First-principles data

Calculations on the reaction CH2NH2* → CH2NH* + H* on Ru/Si-terminated CsCl-type RuSi(110) with RPBE//rev-vdW-DF2 (remark: not checked against measurements) yield a reaction energy (each species adsorbed separately) of 0.46 eV.

Calculations on the reaction CN* → C* + N* on Si/Ti-terminated C54-TiSi2(131) (axes a < b < c) with optB88-vdW//rev-vdW-DF2 (remark: not checked against measurements; the surface itself rearranges) yield a reaction energy (each species adsorbed separately) of -0.70 eV.

With rev-vdW-DF2, we obtain for the reaction Mo(Cp)* → Mo(cyclo[CCHCHCHCH])* + H* on Si-terminated tetragonal MoSi2(112) (remark: this method puts whole depositions too far uphill) a reaction energy (each species adsorbed separately) of 0.13 eV.

With RPBE//rev-vdW-DF2, we obtain for the reaction Al(CH3CH(CH2)CH3)(CH3)* → Al(CH3CH(CH2)CH3)* + CH3* on Al-terminated γ-TiAl(110) (remark: this method puts whole depositions too far uphill) a reaction energy (each species adsorbed separately) of -0.20 eV.